Crystal; Space group; System; Functional; Remark; Largest spin moment on one atom [μB]
PbRuTeO6; P312, No. 149; (11-20) surface plane, 5.3 Å film; HLE16; -; 0.000
GdFeO3-type YTiO3; -; Pt(Ti) defect, 1 in 8; DFT (r2SCAN); -; 0.671
CuInHf2O6; R3, No. 146; neutral In(Hf) defect (site 1 of 2), 40-atom cell; r2SCAN+D3(BJ); -; 0.226
VCoAs; -; (110) thin film, about 8 Å thick (on the ordered crystal's own axes); DFT (r2SCAN); doubtful; 1.880